Formula  Case  Functional  Remark  Lower limit of log10 of the uptake rate on Si3N4 over that on SiO2 at 150 °C  Upper limit of log10 of the uptake rate on Si3N4 over that on SiO2 at 150 °C
amorphous Si3N4 surface with 4.3 NH2 and 4.3 NH groups per nm², as against an amorphous SiO2 surface with 4.1 OH groups per nm²  initial uptake of dichlorobis(cyclopentadienyl)hafnium with no inhibitor, precursor pressure at the surface 10 Pa  transition-state theory on optB88-vdW//r2SCAN+rVV10 (no better than guessing on published processes)  r2SCAN+rVV10 missed its lab check on sticking probabilities; first steps on ideal surfaces, not a film's selectivity; one patch of a glass that a learned potential made; the limits are for a further step that takes 1 s or no time; the reference surface relaxed to a lower form; the slab has a lower form; this approach missed its lab check on selectivity; uptake on SiO2 may be too low  -6.1  -5.0